Calculated properties

r²SCAN+U run on MnO₅V₄ (No. 2) finished: density = 5.51 g/cm³, E_compound − E_competing phases = 32 meV/atom
DFT (r2SCAN) run on Ca₂GaRh₃ (No. 166) finished: density = 7.18 g/cm³, E_compound − E_competing phases = -51 meV/atom, E_coh = 4.53 eV atom⁻¹, density of states at the Fermi energy = 0.41 per eV per atom